Simulation summary

the reaction SiH2Cl2* → SiHCl2* + H* on Si-terminated C54-TiSi2(111) precovered with 15.4 F per nm², 1.36 nm² cell; harmonic transition-state theory on optB88-vdW//rev-vdW-DF2 (remark: the same calculation in rev-vdW-DF2 missed its lab check on clean surfaces' barriers; the surface itself rearranges; the layer rearranges into a lower form than its reference; the layer has a lower arrangement that the search missed; counts from the reactant's rearranged layer; may include a further rebuilding of the surface; may be too fast, as any rise to the separated fragments isn't counted); log10 of the forward rate constant in s⁻¹ (200 °C) -3.5; log10 of the forward rate constant in s⁻¹ (300 °C) -0.8; log10 of the forward rate constant in s⁻¹ (400 °C) 1.1
gaseous ZnMe(OPh), name: methyl(phenoxo)zinc; binary-encounter-Bethe (BEB) theory on G0W0 levels//ωB97X-D3(BJ) (remark: not checked against measurements); total electron-impact ionization cross section at 50 eV 20.2 Å²; total electron-impact ionization cross section at 70 eV 21.5 Å²; total electron-impact ionization cross section at 100 eV 21.3 Å²; total electron-impact ionization cross section at 200 eV 17.5 Å²; total electron-impact ionization cross section at 500 eV 10.7 Å²; total electron-impact ionization cross section at 1000 eV 6.69 Å²
gaseous InCl(NEtMe), name: chloro(ethylmethylamido)indium; binary-encounter-Bethe (BEB) theory on G0W0 levels//ωB97X-D3(BJ) (remark: not checked against measurements); total electron-impact ionization cross section at 70 eV 19.7 Å²; total electron-impact ionization cross section at 100 eV 19.1 Å²; total electron-impact ionization cross section at 200 eV 15.1 Å²; total electron-impact ionization cross section at 500 eV 8.94 Å²; total electron-impact ionization cross section at 1000 eV 5.45 Å²
F-43m GaP host with silicon incorporated at 1.56% of the phosphorus lattice positions (3.9×10²⁰ cm⁻³), periodic neutral impurities, r2SCAN lattice of the undoped host, spin-orbit coupling neglected; TASK on r2SCAN geometries (remark: not checked against measurements); Fermi level below the valence band edge 0.135 eV; Fermi level below the conduction band edge 2.397 eV
H_i near the a-HfO₂/a-Al₂O₃ interface, within amorphous Al₂O₃, 1.9 Å off interface 1, attached to 1 O in charge state q = +1, to 2 Al in charge state q = -1; TASK (remark: one site in one model; not converged with the cell's size; the same calculation in HSE06 missed its lab check); transition level above valence band of amorphous HfO2 (+1/-1) 3.81 eV
Ru(101̄0) + 9.8 O nm⁻² (terrace), etch step *RuO + *O → RuO2(g) (the Ru is an adatom, and takes O from the terrace), cell area 0.92 nm²; r2SCAN+rVV10 (remark: r2SCAN+rVV10's magnetism here may be an artefact); Bader charge of the reacting O atom at the transition state -0.92 e
the gas-phase silylation Ir(Me-amd)(CO)2 + Si2H6 → Ir(SiH3)(CO)2 + SiH3N(C(CH3)(NCH3))(CH3), Me-amd: N,N'-dimethylacetamidinate; ωB97X-D3(BJ); reaction entropy at 298 K and 1 bar 20.8 J/(mol K); zero-point contribution to the reaction enthalpy 3.9 kJ/mol
tungsten in Pm3̄n, #223, Pd_W, energetically preferred site among the inequivalent ones; PBEsol on r2SCAN geometries (remark: not checked against measurements); solution energy (against bulk Pd) 0.40 eV